First-principles data

Calculations on the reaction O-[C5H13O2Si]* + HfI4 → O-HfI3* + [C5H13O2Si]I at a full inhibitor layer of trimethoxy(propyl)silane (bound by Si(nPr)(OMe)3 + H* → SiC5H13O2* + CH4O; 2.8 per nm²) on amorphous SiO2 film surface with an areal OH density of 4.1/nm² (A = 1.45 nm² per cell) with optB88-vdW//r²SCAN+rVV10 (remark: not checked against measurements; a higher saddle may lie on the way; an unconfirmed saddle; one patch of a glass that a learned potential made; the slab has a lower form) yield a ΔETS (vs. separated reactants) of 2.47 eV and a transition-state energy relative to the adsorbed state of 3.14 eV.